Calculated properties

Within MS2, a 2D form of ordered PtPdSe₂Te₁.₅S₀.₅ (remark: doubtful: it includes the strain energy of another functional's geometry) is found to have a formation energy of -0.20 eV atom⁻¹.

niobium phosphide (P6₃/mmc) was studied in LAK, where its average DOS within approximately ±0.4 eV of the Fermi level equals 0.436 states/eV per atom.